Calculated properties

compound	symmetry	functional	real part ε_1 of the complex permittivity for 633 nm light	ε″(633 nm)
HfTi2Se	Cmcm	r2SCAN	2.3	22
ZrNb3C4	R-3m, No. 166	r2SCAN	-0.88	9.0
Pd5Au2In	I4/mmm, No. 139	r2SCAN	-8.7	18
ZrRuZn11	C2/m, No. 12	r2SCAN	-1.9	22
YPdAuSn	F-43m, No. 216	r2SCAN	-13	8.9
Sr2Mg3Ga	R-3m	r2SCAN	-11	11
Pd4Au3	C2/m, No. 12	r2SCAN	-8.7	19
Ba2PdAu3	Pmm2	r2SCAN	2.0	11
Pd3Al2	I4/mmm, No. 139	r2SCAN	-10	7.1
kojonenite (Pd7SnTe2)	-	r2SCAN	-7.7	11
Zr3Cu3O	Fd-3m, No. 227	r2SCAN	-5.4	20
AgTe2Se	I4/mmm	r2SCAN+rVV10	-18	5.3
MgCo6Ge6	Immm	r2SCAN	3.6	14
HoPt2Si	Pnma, No. 62	r2SCAN	6.8	21
TiFeIr4Zn2	P4/mmm, No. 123	r2SCAN	15	31
BaNi2Sb2	I4/mmm	r2SCAN	-1.4	9.2
BaMgAu4Sn2	R-3m	r2SCAN	-7.4	17
CoPd	P4/mmm	r2SCAN	-13	21
HfTaSnC	P-3m1, No. 164	r2SCAN	0.07	16
Ba2PdAu3Zn4	P-4m2, No. 115	r2SCAN	-9.4	13
Sr6RhPd	Amm2	r2SCAN+rVV10	-4.7	9.9
Sn4AsSe3	I4/mmm, No. 139	r2SCAN+rVV10	10	43
ScFeOs	Imma	r2SCAN	-2.8	26
Nb2W3Mo2	R-3m, No. 166	r2SCAN	-2.8	26
BaRhGa4	Pmma, No. 51	r2SCAN	1.2	19
Ba2Ni2Si	R-3m	r2SCAN+rVV10	-0.91	12
Mg2PdGa3	Pmm2, No. 25	r2SCAN	-9.9	26
Sr12Ag6In	Im-3, No. 204	r2SCAN	-5.9	12
ScPd4Pt	Cmmm, No. 65	r2SCAN	-1.1	20
La2Rh5C3	P4/mbm, No. 127	r2SCAN	0.68	20
TiV2Ir	F-43m, No. 216	r2SCAN	0.74	35
Sc4PS3	Cmmm, No. 65	r2SCAN	-1.8	2.1